Calculated properties

formula  symmetry  case  method  result
fcc Ir  Fm-3m  -3% biaxial strain in the (110) plane  PBEsol  density of states N(E) averaged over approximately EF ± 0.2 eV 0.860 states/eV per atom; mean Fermi speed 8.167 10⁵ m/s; strain-induced change in total energy 71.94 meV per atom; half-trace of the in-plane stress tensor (compression negative) -28.47 GPa
Co2Ag3Al3  P4/mmm, #123  -  WC  density of states N(E) averaged over approximately EF ± 0.2 eV 0.473 states/eV per atom; near-EF spin polarization 2.08 %; largest on-site spin moment 0.514 Bohr magnetons
Zr4PtCu  I422, #97  +2% (100) biaxial strain  WC  density of states N(E) averaged over approximately EF ± 0.2 eV 1.143 states/eV per atom
Ta5MoSi2  P-4m2, #115  -  PBEsol  density of states N(E) averaged over approximately EF ± 0.2 eV 0.864 states/eV per atom
Ti2NbPt  Ama2, #40  -  HSE06  density of states N(E) averaged over approximately EF ± 0.2 eV 0.550 states/eV per atom
Ni3P2  P-4m2, #115  +3% strain applied along the [100] axis  TM  density of states N(E) averaged over approximately EF ± 0.2 eV 0.760 states/eV per atom
TiNbPd8  P4/m, #83  -  HSE06  density of states N(E) averaged over approximately EF ± 0.2 eV 0.622 states/eV per atom
Sc4LiAg3  P4/mmm, #123  -  HSE06  density of states N(E) averaged over approximately EF ± 0.2 eV 0.656 states/eV per atom
MgGa  C2/m, #12  -  HSE06  density of states N(E) averaged over approximately EF ± 0.2 eV 0.326 states/eV per atom; mean Fermi speed 11.59 10⁵ m/s
RuC  Immm  -  r2SCAN+SOC  density of states N(E) averaged over approximately EF ± 0.2 eV 0.437 states/eV per atom; mean Fermi speed 4.754 10⁵ m/s
Pt7Cu  Fm-3m, #225  +1% (001) biaxial strain  PBEsol  density of states N(E) averaged over approximately EF ± 0.2 eV 1.203 states/eV per atom; strain-induced change in total energy 2.264 meV per atom; half-trace of the in-plane stress tensor (compression negative) 2.893 GPa
CoAl2  Fm-3m  -  LDA  density of states N(E) averaged over approximately EF ± 0.2 eV 0.608 states/eV per atom; mean Fermi speed 5.828 10⁵ m/s; Hill shear modulus 55.35 GPa; VRH Young's modulus 145.8 GPa; C11 216.3 GPa; C12 90.55 GPa
LaPtAuZn2  P4/nmm  -  LDA  density of states N(E) averaged over approximately EF ± 0.2 eV 0.556 states/eV per atom
Cu3BiS4  I-42m, #121  -  r²SCAN  density of states N(E) averaged over approximately EF ± 0.2 eV 0.606 states/eV per atom
LaAu  Pnma, #62  -  AM05  density of states N(E) averaged over approximately EF ± 0.2 eV 0.801 states/eV per atom
TaRh2Al5  Cm, #8  -  HSE06  density of states N(E) averaged over approximately EF ± 0.2 eV 0.237 states/eV per atom